Calculated properties

## C16H11NO3 (space group No. 2)
r2SCAN+rVV10 results
splitting of the top two valence bands: 0.03 eV